Computed values

compound, space group, system, functional, remark, result, lab value
Ti3Co2PtSi3 (titanium cobalt platinum silicide), Cm, -, DFT-PBEsol, -, density of states within about 0.2 eV of the Fermi level 0.698 states/eV per atom, -
Fe5Pt2PdNi2, P4/mmm, -, PBEsol+DMFT, -, largest lasting moment of a d shell in the paramagnet 2.526 μB; largest instantaneous moment of a d shell 2.758 μB, -
Zr6C3N2, C2/m, -, BEEF-vdW, -, density of states within about 0.4 eV of the Fermi level 0.316 states/eV per atom, -
La4Zn2In intermetallic, R-3m, -, PET-MAD-S 1.6 (machine-learned potential), without LO-TO splitting, highest zone-center phonon 138 cm-1, -
V3SbRh12, Im-3m, -, PET-MAD-S 1.6 (machine-learned potential), -, formation energy -0.37 eV/atom, -
Ba4AsS3, Pm-3m, -, DFT-PBEsol, -, bulk modulus 43 GPa, -
BaSrAu2S2Cl2, P4mm, -, DFT-PBEsol, -, calculated band gap 0.96 eV, -
Ge2Se3, R-3, -, rev-vdW-DF2, -, density 5.374 g/cm³; mean distance to the nearest neighbour 2.649 Å; lattice constant a 6.680 Å; lattice constant c 18.33 Å; mean distance from the Se site to its 3 nearest neighbours 2.672 Å, -
Na2GaH5 (sodium gallium hydride), P4/mmm, cell parameters taken from Na2AlH5, N12, -, calculated band gap 0.56 eV, -
Hg2SiTe4, I-42m, -, DFT-PBEsol, -, formation energy -0.09 eV/atom, -
calcite-type FeBO3, -, "uniaxially strained by +2% along [0001], zero transverse strain", DFT-PBEsol, -, magnetic moment 0.00 μB/atom, -
NbRhPtPd intermetallic, P4mm, -, PET-OMat-S (machine-learned potential), -, shear modulus (Hill average) 75.19 GPa; Young's modulus (Hill average) 200.1 GPa; elastic constant C11 330.3 GPa; elastic constant C12 105.0 GPa; elastic constant C13 153.7 GPa; elastic constant C33 287.8 GPa, -
RhAl3, P63/mmc, -, DFT (LDA), -, calculated band gap 0.00 eV, -
BaGe3O4, P-62c, -, DFT (r2SCAN), -, formation energy -1.84 eV/atom, -
TiCo3Pd5 intermetallic, Imm2, -, DFT (r2SCAN), -, magnetic moment 0.66 μB/atom, -
C7H3F2As, P21/m, -, PET-MAD-S 1.6+D3(BJ) (machine-learned potential), doubtful: it relaxed to a cell whose proportions differ from the given one's by over 8%, bulk modulus 8 GPa, -
TlGaF6 (thallium gallium fluoride), R-3, "(0001) biaxial strain, ε = -1.5%", PET-OMAD-S+D3(BJ) (machine-learned potential), -, volume 12.9 Å³/atom, -
Fe4Co8In3Ga intermetallic, Pm-3m, -, DFT (r2SCAN), -, formation energy -0.05 eV/atom, -
Hf2Pt3Ru3 intermetallic, Pmmm, cell parameters taken from Hf2Pt3Ni3, DFT (r2SCAN), -, mean distance to the nearest neighbour 2.706 Å; mean distance from the Ru site to its 12 nearest neighbours 2.727 Å, -
Au2ZnSiS4, Pc, -, SCAN, doubtful: it includes the strain energy of another functional's geometry, formation energy -0.50 eV/atom, -
C3H12AlN, R3m, cell parameters taken from C3H12GaN, MVS, -, calculated band gap 6.18 eV, -
ZrTa3C3Si, R3m, -, MACE-MPA-0 (machine-learned potential), -, shear modulus (Hill average) 94.03 GPa; Young's modulus (Hill average) 247.7 GPa; elastic constant C11 410.4 GPa; elastic constant C12 152.2 GPa; elastic constant C13 159.3 GPa; elastic constant C33 294.5 GPa, -
Pt6CdAl intermetallic, P4/mmm, -, PET-OMat-S (machine-learned potential), -, lowest optical phonon at the zone centre (negative if imaginary) 65.28 cm⁻¹, -
NbMo3Se7Te, P3m1, "+2% (0001) biaxial strain, out-of-plane dimension fixed", GFN1-xTB (tight binding), "doubtful: the average over energy may be far from the value at the Fermi level itself, and can even change the other way", density of states within about 0.4 eV of the Fermi level 0.348 states/eV per atom, -
TiSnPt2S8, C2/m, "+1.6% uniaxial strain along [001], other dimensions held", DFT-PBEsol, -, electron effective mass 0.37 m_e, -
NaCuSe (sodium copper selenide), P63/mmc, -, BEEF-vdW, -, formation energy -0.64 eV/atom, -
AuAgF6 (gold silver fluoride), P-3, -, DFT-PBEsol, -, volume 16.7 Å³/atom, -
α-SnSe, Pnma, +3.38% shear strain between [010] and [001], rev-vdW-DF2, -, hole mass (harmonic mean over directions) 0.265 m_e; energy relative to the unstrained cell 3.635 meV/atom; shear stress 1.264 GPa, "unstrained SnSe (orthorhombic, distorted NaCl, Pnma): hole mass 0.15 m_e"
ZnGa2GeO6, P-3m1, -, SevenNet-l3i5+D3(BJ) (machine-learned potential), -, lowest optical phonon at the zone centre (negative if imaginary) 42.34 cm⁻¹, -
Ag2ZnSiSe2Te2, C2, -, BEEF-vdW, -, formation energy -0.24 eV/atom, -
C4H8CuN2O4, P21/c, at 4 GPa, HSE06+D3, -, density 2.561 g/cm³; mean distance to the nearest neighbour 1.162 Å; shortest distance from N to its first shell of neighbours 1.017 Å; longest distance from N to its first shell of neighbours 1.018 Å; change in volume -12.62 %, -
LuGa3 intermetallic, Pm-3m, cell parameters taken from UGa3, hybrid DFT (HSE06), -, density of states within about 0.4 eV of the Fermi level 0.384 states/eV per atom, -